compound; symmetry; case; theory; remark; result
Ti3Te4; R-3; +1% biaxial strain in the (0001) plane; DFT (PBEsol); -; volume 27.2 Å³ per atom
Co₂CuAl₃; P4/mmm, no. 123; biaxial ε∥ = +1.5%, (100) plane; DFT-LDA; -; volume 11.6 Å³ per atom
AlNi₅; Cmmm, no. 65; -; DFT (PBEsol); -; magnetic moment 0.20 μB per atom
Zn₈In; I4/mmm, no. 139; -; DFT-LDA; doubtful; density of states within about 0.2 eV of the Fermi level 0.298 states/eV per atom